Computed values

formula & symmetry & method & remark & magnetic moment [μB/atom] & expt. \\
\hline
HfTi5N4 & C2/m & DFT-r2SCAN & - & 0.00 & - \\
CsRb(SH)(SeH) & P21/m & r2SCAN+rVV10 & - & 0.00 & - \\
Tc2MoV6 & C2/m, no. 12 & DFT-r2SCAN & - & 0.00 & - \\
TaCuN2 & Pna21, no. 33 & DFT-HSE06 & - & 0.00 & - \\
GeO2 & Pbca, no. 61 & r2SCAN+rVV10 & - & 0.00 & - \\
Mn2GaCr3S8 & R-3m & DFT-r2SCAN & - & 0.00 & - \\
K2AgVSe4 & Fddd & r2SCAN+rVV10 & - & 0.00 & - \\
CsTaWN4 & P-3m1 & r2SCAN+rVV10 & - & 0.00 & - \\
Ti2MgO4 & Cmcm, no. 63 & DFT-PBEsol & - & 0.00 & - \\
SnGaCuS4 & I-4, no. 82 & DFT-HSE06 & - & 0.00 & - \\
SnGa2BeAs4 & I-4, no. 82 & DFT-r2SCAN & - & 0.00 & - \\
BaB38N38 & P-1, no. 2 & r2SCAN+rVV10 & - & 0.00 & - \\
V2HfO6 & C2/m, no. 12 & DFT-HSE06 & the magnetic order is undecided & 0.00 & - \\
K8HC13O(OH)7 & P-1 & r2SCAN+rVV10 & - & 0.00 & - \\
WTa6TiP8 & Cmm2, no. 35 & DFT-r2SCAN & - & 0.00 & - \\
Co3Hf & Cmcm, no. 63 & DFT-r2SCAN & - & 0.82 & Co3Hf (C15, Fd-3m): saturation moment per atom = 0.09 μB \\